Computed values

RbLa₂NbO₆ (C2/m, #12) by DFT (r2SCAN) => 4d orbital population per Nb atom (occupied states) 2.6, occupied Nb 4d band center relative to the valence band maximum -3.05 eV, 2p orbital population per O atom (occupied states) 4.8, occupied O 2p band center relative to the valence band maximum -1.55 eV
Cs₃RbZn₂Ge₂ (Pm, #6) by DFT (r2SCAN) => 5p orbital population per Cs atom (occupied states) 6.0, occupied Cs 5p band center relative to the valence band maximum -10.38 eV, 4p orbital population per Rb atom (occupied states) 6.0, occupied Rb 4p band center relative to the valence band maximum -12.94 eV, 3d orbital population per Zn atom (occupied states) 10, occupied Zn 3d band center relative to the valence band maximum -7.10 eV
La₄NiSn (P2₁/m, #11) by DFT (r2SCAN) => 5d orbital population per La atom (occupied states) 2.2, normalized first moment of the occupied La 5d projected density of states about E_F -1.51 eV, 4f orbital population per La atom (occupied states) 0.1, normalized first moment of the occupied La 4f projected density of states about E_F -1.30 eV, 3d orbital population per Ni atom (occupied states) 8.8, normalized first moment of the occupied Ni 3d projected density of states about E_F -2.28 eV
Hf₄FeNiP₂ (Pm, #6) by DFT (r2SCAN) => 5d orbital population per Hf atom (occupied states) 3.2, normalized first moment of the occupied Hf 5d projected density of states about E_F -2.42 eV, 3d orbital population per Fe atom (occupied states) 6.8, normalized first moment of the occupied Fe 3d projected density of states about E_F -2.28 eV, 3d orbital population per Ni atom (occupied states) 8.7, normalized first moment of the occupied Ni 3d projected density of states about E_F -2.52 eV
ZrCu₄Ge₂ (P4₂/mnm, #136) by DFT (r2SCAN) => 4p orbital population per Ge atom (occupied states) 3.5, normalized first moment of the occupied Ge 4p projected density of states about E_F -3.82 eV
KTlIn₂I₄ (P2/m, #10) by r2SCAN+rVV10 => 3p orbital population per K atom (occupied states) 6.0, occupied K 3p band center relative to the valence band maximum -13.87 eV, 6s orbital population per Tl atom (occupied states) 2.0, occupied Tl 6s band center relative to the valence band maximum -4.78 eV, 6p orbital population per Tl atom (occupied states) 1.0, 5s orbital population per In atom (occupied states) 2.0
Ca₂CeTaN₄ (P2/m, #10) by DFT (r2SCAN) => 2p orbital population per N atom (occupied states) 4.3, normalized first moment of the occupied N 2p projected density of states about E_F -3.70 eV
Li₆Zr₆HCl₁₈ (P1, #1) by DFT (r2SCAN) => 4d orbital population per Zr atom (occupied states) 2.8, occupied Zr 4d band center relative to the valence band maximum -2.35 eV, 1s orbital population per H atom (occupied states) 1.0, occupied H 1s band center relative to the valence band maximum -5.52 eV, 3p orbital population per Cl atom (occupied states) 5.5, occupied Cl 3p band center relative to the valence band maximum -4.57 eV